Simulation summary

| formula | symmetry | system | method | remark | result |
|---|---|---|---|---|---|
| molybdenum silicide MoSi2 | I4/mmm | 0.2 at.% excess Si | RPBE + dilute-defect thermodynamics | the same calculation in r2SCAN missed its lab check on diffusion in compounds; may not be converged with the cell's size | effective activation energy at 300 °C of diffusion by the Si vacancy, formation plus migration (in the basal plane) 3.69 eV; effective activation energy at 300 °C of diffusion by the Mo antisite-vacancy pair, formation plus migration (in the basal plane) 10.55 eV; effective activation energy at 300 °C of diffusion by the Si interstitial, formation plus migration (in the basal plane) 4.15 eV |
| tungsten silicide WSi2 | I4/mmm | 0.2 at.% excess W | RPBE + dilute-defect thermodynamics | the same calculation in r2SCAN missed its lab check on diffusion in compounds; may not be converged with the cell's size | effective activation energy at 300 °C of diffusion by the Si vacancy, formation plus migration (along c) 1.64 eV; effective activation energy at 300 °C of diffusion by the W vacancy, formation plus migration (along c) 11.19 eV; effective activation energy at 300 °C of diffusion by the Si interstitial, formation plus migration (along c) 8.93 eV |